{"formula": "a-SiO2 with a surface OH coverage of 4.1 per nm²", "case": "HfCl4 adsorbed on a full inhibitor layer of bis(dimethylamino)dimethylsilane (bound by SiMe2(NMe2)2 + H* → SiC4H12N* + C2H7N; 2.1 per nm²), 1.45 nm² cell", "xc": "transition-state theory on r2SCAN+rVV10", "remark": "not checked against measurements; one patch of a glass that a learned potential made; the slab has a lower form; with estimated vibrations", "Arrhenius activation energy of molecular desorption (250 °C) [eV]": 1.10, "log10 of the prefactor of molecular desorption in s⁻¹ (250 °C)": 18.0, "log10 of the rate constant of molecular desorption in s⁻¹ (150 °C)": 4.8, "log10 of the rate constant of molecular desorption in s⁻¹ (250 °C)": 7.4, "log10 of the rate constant of molecular desorption in s⁻¹ (350 °C)": 9.1}
{"formula": "bare ruthenium(0001)", "case": "H2 adsorbed, 1.01 nm² cell", "xc": "transition-state theory on rev-vdW-DF2//r2SCAN+rVV10", "remark": "this method missed its lab check on desorption; the adsorbed molecule has a nearly broken bond", "Arrhenius activation energy of molecular desorption (250 °C) [eV]": 0.47, "log10 of the rate constant of molecular desorption in s⁻¹ (150 °C)": 9.1, "log10 of the rate constant of molecular desorption in s⁻¹ (250 °C)": 10.2, "log10 of the rate constant of molecular desorption in s⁻¹ (350 °C)": 10.9, "log10 of the rate constant of molecular desorption in s⁻¹ (450 °C)": 11.4}